First-principles data

wurtzite gallium(III) nitride, Cd-Ge pair (CdGa–GeGa), charge +1, spin 1/2, about C1 symmetry, nucleus: Ga with 4 N at 1.93 to 1.97 Å, 5.16 Å from the atom with the most spin
functional: PBEsol on HSE06 geometries
remark: the isotropic part lacks core polarization
isotropic ⁶⁹Ga hyperfine coupling a: -14.2 MHz
axial ⁶⁹Ga hyperfine coupling b (A∥ = a + 2b): 2.78 MHz

zinc-blende gallium(III) arsenide (space group F-43m), N-S pair (NAs–SAs), charge 0, spin 1/2, about Cs symmetry, nucleus: Ga with 1 N at 2.08 Å, 2 As at 2.55 Å and 1 S at 2.72 Å, with the most spin
functional: DD-PBE0 on HSE06 geometries
remark: this charge is never the stable one; probably depends on the cell's size; the isotropic part lacks core polarization
isotropic ⁶⁹Ga hyperfine coupling a: 2077 MHz
axial ⁶⁹Ga hyperfine coupling b (A∥ = a + 2b): 15.2 MHz

β-gallium(III) oxide (space group C2/m), Fe-Li pair (Fe_Ga–Li_i), charge +1, spin 5/2, on the Ga site with 6 O at a mean 2.00 Å, about C1 symmetry, nucleus: Ga with 4 O at 1.83 to 1.86 Å, 3.3 Å from the atom with the most spin
functional: PBEsol on HSE06 geometries
remark: the isotropic part lacks core polarization
isotropic ⁶⁹Ga hyperfine coupling a: 9.39 MHz
axial ⁶⁹Ga hyperfine coupling b (A∥ = a + 2b): 0.99 MHz